Computed values

r2SCAN predicts that orthorhombic Nb2Ge in Pnma has a bulk modulus K of 188 GPa.
r²SCAN+rVV10 gives 15R-zinc(II) sulfide in R3m a bulk modulus K of 81 GPa. Experimentally, ZnS (sphalerite, F-43m) has a bulk modulus of 76.9 GPa.
r2SCAN predicts that cubic FeIr3 in Pm-3m has a bulk modulus K of 306 GPa.
r²SCAN+rVV10 gives tetragonal strontium selenate in I41/a a bulk modulus K of 82 GPa.
r2SCAN predicts that hexagonal YPd2Al in P63/mmc has a bulk modulus K of 113 GPa.
r2SCAN gives orthorhombic Co5Ni3 in Cmmm a bulk modulus K of 220 GPa.
r²SCAN+U predicts that monoclinic BaSr2Y2Cu2PtO10 in Cm has a bulk modulus K of 116 GPa.
r²SCAN+rVV10 predicts that rhombohedral Zn3Al2Te6 in R3 has a bulk modulus K of 39 GPa.
r2SCAN gives AgZrF6 in P-1 a bulk modulus K of 14 GPa.
r²SCAN+D4 predicts that rhombohedral AlGeSe3 in R-3 has a bulk modulus K of 35 GPa.
r2SCAN predicts that Sr2Ni3Ge5 in Ibam has a bulk modulus K of 88 GPa.
r²SCAN+rVV10 predicts that cubic CdIn2Se2S2 in F-43m has a bulk modulus K of 69 GPa.